Q: What does r²SCAN (our DFT code, on VASP's structure) give for Se for Si in plane 4 (site 1, with 4 Si as neighbours) at a contact of amorphous Ti0.50Si0.50 on Si, wide sample 1?
A: The impurity segregation energy from the bulk is -1.41 eV and the change in n-type Schottky barrier height is -0.240 eV.